Simulation summary

Calculations on Ti$_{2}$Ni$_{2}$GaSb (I$\bar{4}$2d, no. 122) with r²SCAN yield a mean Bader basin volume (Ti) of 10.8 Å³, a mean Bader basin volume (Ni) of 16.4 Å³, a mean Bader basin volume (Ga) of 17.8 Å³ and a mean Bader basin volume (Sb) of 24.1 Å³.
Calculations on FeB$_{2}$O$_{4}$ (P$\bar{1}$, no. 2) with r2SCAN+U yield an elastic constant (C24) of 18.1 GPa, an elastic constant (C25) of -29.0 GPa, an elastic constant (C26) of -30.2 GPa, an elastic constant (C34) of -7.0 GPa, an elastic constant (C35) of -13.0 GPa and an elastic constant (C36) of -11.7 GPa.
Calculations on Rb3Cd2FeCl9 (C2/m) with r2SCAN+U+rVV10 yield a nearest neighbours (Fe–Cl) of 2.46 Å, a nearest neighbours (Cd–Cl) of 2.57 Å and a nearest neighbours (Rb–Cl) of 3.47 Å.
Calculations on Mg2ZrPt3 (P-3m1) with r²SCAN yield a plasma frequency of 5.35 eV, a rms Fermi velocity of 6.27 ×10⁵ m/s, a resistivity times mean free path of 11.3 ×10⁻¹⁶ Ω m², a lowest plasma frequency of 5.30 eV, a highest plasma frequency of 5.38 eV and a resistivity times mean free path along best axis of 11.2 ×10⁻¹⁶ Ω m².
Calculations on Ti$_{3}$Nb$_{3}$Ge$_{2}$Si (P$\bar{6}$2m, no. 189) with r²SCAN yield a bulk modulus of 172 GPa.
With r²SCAN, we obtain for MoSi2-type Hf2Cu (I4/mmm) a formation energy of -0.2 eV per atom.
With r²SCAN, we obtain for Na2CaLuF8 (I-4m2) a mean Bader basin volume (Na) of 7.9 Å³, a mean Bader basin volume (Ca) of 11.2 Å³, a mean Bader basin volume (Lu) of 11.0 Å³ and a mean Bader basin volume (F) of 14.5 Å³.
With r²SCAN, we obtain for Zr$_{4}$CSb$_{2}$P (P$\bar{3}$m1, no. 164) (remark: metallic, and in good metals electrons carry most of the heat) an electronic thermal conductivity by Wiedemann Franz at 300 K of 12 W/(m K), a bulk over shear modulus of 2.36, a longitudinal sound speed of 5.46 km/s, a transverse sound speed of 2.84 km/s, a mean sound speed of 3.18 km/s, a Debye temperature of 351 K and a minimum lattice thermal conductivity of 0.85 W/(m K).
With r2SCAN+rVV10, we obtain for Tl$_{2}$AgRuCl$_{6}$ (C2/m, no. 12) a field gradient Vzz (Ag) of -1.85 ×10²¹ V/m² and a field gradient's asymmetry (Ag) of 0.18.
With r²SCAN, we obtain for Y$_{3}$Sc$_{2}$Rh$_{3}$ (Cmcm, no. 63) an interband ε2 (3 eV) of 17 and an interband ε2 (5 eV) of 6.6.
Calculations on Ca$_{3}$Si$_{4}$P$_{6}$ (P2$_{1}$/m, no. 11) with r²SCAN yield a density of 2.54 g/cm³.
With r²SCAN, we obtain for SnSiF$_{6}$ (C2/c, no. 15) an elastic constant (C46) of 11.8 GPa.